gaseous Nb(NtBu)(OH)2, name: (tert-butylimido)dihydroxoniobium
functional: binary-encounter-Bethe (BEB) theory on G0W0 levels//ωB97X-D3(BJ)
remark: not checked against measurements
total ionization cross section at an incident electron energy of 50 eV: 22.2 Å²
total ionization cross section at an incident electron energy of 70 eV: 23.6 Å²
total ionization cross section at an incident electron energy of 100 eV: 23.1 Å²
total ionization cross section at an incident electron energy of 200 eV: 18.6 Å²
total ionization cross section at an incident electron energy of 500 eV: 11.0 Å²
total ionization cross section at an incident electron energy of 1000 eV: 6.70 Å²

Mg diffusion along the Σ13 (320)[001] symmetric tilt grain boundary in fcc Cu
functional: RPBE
remark: the same calculation in r2SCAN missed its lab check
segregation energy referenced to the solute's lowest-energy site in bulk Cu (negative values favor segregation): -0.62 eV

freestanding (001)-oriented film of θ-phase Al₂O₃ (C2/m, 6 cation layers thick), 11.8 × 2.9 × 5.6 Å cell setting, 2×1 lateral supercell, uptake of 2 HCl per 34 Å² of each surface
functional: LDA on r2SCAN+rVV10 geometries
remark: not checked against measurements
E_ads per HCl on the clean slab (negative if exothermic): -2.578 eV

(0001)-oriented β-Si₃N₄ functionalized with OH (6.0 nm⁻²) and NH (6.0 nm⁻²), ordered monolayer of the silanetriol C6H3F5O3Si (O-H* + R-Si(OH)3 → O-Si(OH)2R* + H2O, R = pentafluorophenyl), surface density 4 molecules per nm², 2 in each cell
functional: BEEF-vdW on rev-vdW-DF2 geometries
remark: this kind of calculation missed its lab check; such changes were mostly too negative; the silanes aren't cross-linked
work function shift ΔΦ on coating (vacuum-level step, excluding band bending): -0.40 eV

amorphous gallium zinc oxide (1:2 Ga:Zn) with one O replaced by F, O site, d(Ga–O) = 1.86, 1.88 Å and d(Zn–O) = 1.96 Å in the defect-free cell
functional: HSE06 (relaxed in HSE06)
remark: a learned potential made the glass; not checked against measurements; one site in one model
Fermi level, counted upwards from the conduction band minimum, at which the ion takes two electrons and parts into a neutral O vacancy and a distant ion (charge +1): 0.16 eV

indium gallium zinc oxide (P2/m, monoclinic), V_In–Mg_Zn pair, ordered cation arrangement, at the In site with 6 O nearest neighbours, mean distance 2.19 Å, net magnetization 1 μB in charge state -2 and 0 μB in charge state -3
functional: DD-r2SCAN
remark: the same atoms are lower as another defect; the pair isn't bound at some charges
charge-state transition level (2-/3-) referenced to the VBM: 2.17 eV
charge-state transition level (2-/3-) under the CBM: 1.91 eV

gaseous Cu(NEt2), name: (diethylamido)copper
functional: G0W0@ωB97X-D3(BJ)//ωB97X-D3(BJ)
remark: not checked against measurements
negative of the energy of occupied level 7 relative to vacuum, counted from the highest, degenerate levels grouped: 11.8 eV
negative of the energy of occupied level 8 relative to vacuum, counted from the highest, degenerate levels grouped: 12.7 eV
negative of the energy of occupied level 9 relative to vacuum, counted from the highest, degenerate levels grouped: 13.6 eV
negative of the energy of occupied level 10 relative to vacuum, counted from the highest, degenerate levels grouped: 14.0 eV
negative of the energy of occupied level 11 relative to vacuum, counted from the highest, degenerate levels grouped: 14.8 eV
negative of the energy of occupied level 12 relative to vacuum, counted from the highest, degenerate levels grouped: 15.3 eV

Al on Hf's site in a stack of monoclinic HfO₂(010) between Mo(110) electrodes, in monoclinic HfO₂, 8.2 Å from the outermost electrode layer at interface 1, site with 7 O nearest neighbours, areal density 9.4×10¹³ cm⁻²
functional: hybrid DFT (HSE06)
remark: one site in one model; a hybrid's energy for a metal is a doubtful reference; not checked against measurements
formation energy with EF pinned to the electrode's Fermi level, against fcc Al and hcp Hf: 2.30 eV

protolytic elimination of HCl from InCl₂I + HI to form InClI₂ in the gas phase
functional: r2SCAN-D4//ωB97X-D3(BJ)
remark: the same calculation in ωB97M-V missed its lab check on activation energies; the saddle lies below the separated products
activation enthalpy at 298 K relative to the separated reactants on the singlet surface: -31.9 kJ/mol

diffusion of the interstitial Cu along the (11-22) twin boundary in WC-type TaN
functional: RPBE
remark: not checked against measurements; a path might leave an antisite behind
lowest-direction migration energy relative to bulk: -3.33 eV
migration barrier in the easiest direction minus the bulk's, plus the segregation energy: -10.59 eV

antiferroelectric orthorhombic (Pbca) ZrO₂ doped with nitrogen at 3.12% of the anion sites and compensated by vacancies at 1.56% of the oxygen sites, in its most stable orientation for a coherent match to the (111) plane of the polar polymorph under 0% biaxial strain, Zr₃₂O₆₁N₂ supercell
functional: DFT (PBEsol)
remark: not checked against measurements
energy difference from the polar Pca2_1 film, E − E_film(Pca2_1): -8.3 meV per formula unit

Si–C bond cleavage by aqueous OH⁻ in the low-k organosilicate cluster model Si(CH₃)(OH)₂-CH₃, 3 additional explicit water molecules, 1 M etchant, associative mechanism
functional: DLPNO-CCSD(T)/CBS//B3LYP-D4 plus ωB97M-V/SMD solvation
remark: this method missed its lab check; B3LYP-D4 and ωB97M-V disagree, so the saddle may be misplaced
Gibbs free energy barrier at 25 °C (largest rise from the reactants or any preceding minimum): 136.7 kJ/mol
log10(k_Eyring/s⁻¹) per bond at 25 °C with 1 mol/L etchant: -11.2

Al(N(CH3)2)2(dmap) adsorbed on Al/Cu-terminated η2-CuAl(001) (axes b < c < a), dmap: 1-dimethylamino-2-propoxide
functional: rev-vdW-DF2
length of the C–O bond in the adsorbed state: 1.45 Å
longest intra-adsorbate C-N bond length: 1.50 Å
length of the Al–N bond in the adsorbed state: 1.94 Å

HfO2 (Pca21), C on O's site, on the O site with 4 Hf neighbours at a mean 2.18 Å, net spin 0 μB at charge +2 and 1 μB at charge +1, in a metastable form at charge +2
functional: HISS
mass-weighted displacement ΔQ between charge states +2 and +1: 3.57 amu^½ Å
ΔR_max between charge states +2 and +1: 0.29 Å

amorphous In-Ga-Zn oxide (In:Ga:Zn = 2:3:1), metal with a share of the trapped electrons at an O vacancy holding one H (charge -1; with two electrons trapped on metals)
functional: HSE06 ΔSCF on r2SCAN geometries
remark: not checked against measurements; a learned potential made the glass; without the cell's charged background, about 0.2 eV higher per unit of positive charge; some sites may ionize in a larger cell; some sites aren't minima in HSE06; some sites include a lasting rearrangement of the glass; most sites are probably less stable than at charge +1
average Ga 2p binding energy shift for 24 sites occupied by Ga, with respect to the Ga average in the defect-free film: -0.60 eV
ΔEB(Ga 2p) relative to the Ga average in the defect-free film (minimum of 24 Ga sites): -1.07 eV
maximum ΔEB(Ga 2p) over 24 Ga-occupied sites, referenced to the mean for Ga in the defect-free film: 0.00 eV
average In 3d binding energy shift for 26 sites occupied by In, with respect to the In average in the defect-free film: -0.47 eV
ΔEB(In 3d) relative to the In average in the defect-free film (minimum of 26 In sites): -0.80 eV
maximum ΔEB(In 3d) over 26 In-occupied sites, referenced to the mean for In in the defect-free film: 0.22 eV

reaction Ti(N(CH3)2)3(Cp)* → Ti(cyclo[CCHCHCHCH])(N(CH3)2)3* + H* on Si-terminated C54-TiSi2(111)
functional: harmonic transition-state theory on rev-vdW-DF2
remark: this method missed its lab check on barriers; the surface itself rearranges
log10 of the reverse reaction rate per site in s⁻¹ at unit coverages and 300 °C: 4.2

RuF₅ adsorbed on the CH₃-precovered Al-terminated RuAl(100) surface (5.6 CH₃/nm²), surface cell area 1.07 nm²
functional: optB88-vdW//rev-vdW-DF2
remark: the same calculation in rev-vdW-DF2 missed its lab check on clean surfaces; the layer rearranges into a higher form than its reference, and a lower one may exist
ΔE_ads (negative for stable adsorption): -7.64 eV

IrSi (Pnma), Cd on Ir's site
functional: DFT (r2SCAN)
remark: not checked against measurements
Cd impurity formation energy, referenced to bulk Cd and bulk Ir: 1.81 eV

baddeleyite (zirconium(IV) oxide), Ta_Zr–Ca_Zr pair, in the q = -1 charge state
functional: DFT (r2SCAN)
remark: such values missed their lab check
initial-state O 1s BE shift vs. pristine bulk (one atom, 4.2 Å from defect center): -0.61 eV

aluminium nitride, Si_Al–C_N pair, Q = +1, S = 1/2, point group ~Cs
functional: r2SCAN on HSE06 geometries
total spin population on the Al atoms: 0.11 electrons
total spin population on the C atoms: 0.59 electrons
total spin population on the N atoms: 0.30 electrons
total spin population on the Si atoms: 0.00 electrons

amorphous ternary oxide containing indium and zinc in a mole ratio of 1 to 1, O atom (neighbours Zn at 1.98 Å (which has 4 O), Zn at 2.10 Å (4 O), In at 2.20 Å (6 O), In at 2.31 Å (5 O)), sample 5, generated by quenching, no defect introduced, smeared by 1 eV, energy axis anchored to the peak position measured for ZnO
functional: r2SCAN with half a core hole
remark: such values missed their lab check; a learned potential made the glass
leading-edge position of the O K-edge XAS at σ_abs = 0.25 Mb: 531.45 eV
E_centroid (O K-edge XAS, 528–548 eV): 538.25 eV
1st peak energy in O K-XANES (of 3 peaks): 533.6 eV
O K-edge absorption peak energy (2nd of 3 peaks): 538.2 eV
O K-edge absorption peak energy (3rd of 3 peaks): 546.5 eV

amorphous ternary oxide containing indium and gallium in a mole ratio of 1 to 2, Ga atom (bonded to 6 O; to 5 O without the defect; 2.54 Å from the defect) at interstitial H (charge -1; as a hydroxyl; nearest metals In at 2.5 Å, In at 2.5 Å, Ga at 2.5 Å, Ga at 2.6 Å and In at 2.6 Å)
functional: DFT (r2SCAN)
remark: not checked against measurements; a learned potential made the glass; metals trap two of the electrons, and in HSE06 such forms are almost never as stable as charge +1; without the cell's charged background, about 0.2 eV higher per unit of positive charge; with the core hole its sign may differ
initial-state chemical shift of the Ga 1s binding energy from its mean in the defect-free film: -0.30 eV
Ga 1s binding energy shift without final-state effects, relative to the same atom in the absence of the defect: -0.21 eV

amorphous In-Ga-Zn oxide (In:Ga:Zn = 5:1:6), In atom (bonded to 5 O; to 6 O without the defect; 3.50 Å from the defect) at interstitial H (charge -1; as a hydroxyl; nearest metals In at 2.7 Å, Zn at 2.7 Å, Ga at 2.8 Å, Zn at 2.8 Å and Zn at 3.3 Å)
functional: LAK on r2SCAN geometries
remark: such values missed their lab check, which had only other elements; a learned potential made the glass; it may ionize in a larger cell; metals trap two of the electrons, and in HSE06 such forms are almost never as stable as charge +1
¹¹⁵In C_Q: -289 MHz

the reaction SiH3SiH* → SiH3* + SiH* on Si-terminated HfSi(210) (axes b < c < a)
functional: harmonic transition-state theory on RPBE//rev-vdW-DF2
log10 of the reverse reaction rate per site in s⁻¹ at unit coverages and 300 °C: 8.2

interstitial H near the interface of orthorhombic HfO2(100) on amorphous SiO2, 6.4 Å into the amorphous SiO2 from interface 1, bonded to 1 O at charge +1, bonded to 1 Si at charge -1
functional: hybrid DFT (HSE06)
remark: one site in one model; its depth differs with its charge; this method missed its lab check; includes rebonding
mass-weighted displacement ΔQ between charge states +1 and -1: 9.2 amu^½ Å

Al diffusion along the Σ3(112)[11̄0] symmetric tilt GB in bcc Mo
functional: DFT (r2SCAN)
remark: this method missed its lab check
Em of the substitutional Al–Mo vacancy pair along [11̄0]: 1.51 eV
Em of the substitutional Al–Mo vacancy pair along [111̄]: 1.28 eV

P-doped Σ5 (310)[001] symmetric tilt grain boundary in bcc W, areal solute density 1.26 atoms/nm²
functional: RPBE
remark: the same calculation in r2SCAN missed its lab check
min. E_seg, E(most stable segregation site) − E(most stable site in bulk W): -2.57 eV

aqueous cleavage of the Si-H bond of Si(CH3)3-H (a cluster model of hydrogen-rich SiC or SiCO) by water, 3 additional explicit water molecules, pure water, direct pathway without an adduct
functional: LC-ωPBE-D3(BJ)/SMD//B3LYP-D4
remark: this method missed its lab check
Gibbs energy change ΔG for forming the prereaction complex from the separated reactants at 25 °C: 20.0 kJ/mol
Gibbs energy at 25 °C of transition state 1 (Si–O formation with Si–H scission) with respect to the infinitely separated reactants: 157.8 kJ/mol
free energy at 25 °C of the bond-cleaved intermediate with a new group on the centre, relative to the isolated reactants: 145.8 kJ/mol
TS2 free energy referenced to the free reactants (H-transfer step, T = 25 °C): 163.2 kJ/mol
Gibbs free energy of the product complex relative to the separated reactants at 25 °C: -57.2 kJ/mol

the gas-phase addition CrO2Cl2 + BCl3 → CrO(BCl2O)Cl3
functional: PBE0-D3(BJ)//ωB97X-D3(BJ)
remark: not checked against measurements
reaction enthalpy ΔHr (298 K): 44.1 kJ/mol

a Ge dangling bond (backed by three Ge) near the interface of SiO2 on Ge(001), 1.1 Å into the Ge from interface 2, total charge 0, reaction: Ge-H → bare Ge + H in a nearby bond
functional: DFT (r2SCAN)
remark: one path at one site in one model; the products have a lower arrangement; only H's modes are counted; not checked against measurements
ΔE_ZPE‡ (forward, H): -0.059 eV
zero-point energy correction to the forward activation energy, with deuterium: -0.042 eV
ΔZPE‡_rev (H): -0.054 eV
zero-point energy correction to the reverse barrier for deuterium: -0.039 eV
reaction ZPE change, products minus reactants, with ¹H: -0.005 eV
ZPE correction to the reaction energy (D): -0.003 eV

short-circuited TiN(111)/Pca2_1-HfO₂(001)/TiN(111) heterostructure with each electrode terminated by its Ti plane, 8 cation planes thick, rock-salt TiN strained to fit the film, abrupt single-domain model, polarization counted from cubic fluorite, with 1 O added for each outermost cation at its top interface, polarized toward the top interface
functional: r2SCAN+rVV10
remark: not checked against measurements
electric field across the film thickness (negative when opposing the polarisation): -1.7 MV/cm

gallium mononitride, F_N–Ca_Ga pair, minimum-energy configuration at every charge state
functional: DFT (r2SCAN)
remark: not checked against measurements
Ω_rel for q = +1 with EF at the valence-band maximum: 13.8 Å3
relaxation volume for q = +1, EF at the CBM: 19.5 Å3
strain derivative of the defect formation energy, dE_f/dε, for biaxial tension in the (001) plane, q = +1, EF at the VBM: -330 meV/%
lowest slope of formation energy vs. tensile strain among defect orientations, uniaxial stress along [100], charge +1, Fermi level at the valence band maximum: -115 meV/%
max ∂E_form/∂ε for [100] uniaxial stress, tension positive, maximum taken over orientations, charge state q = +1, εF = VBM: -103 meV/%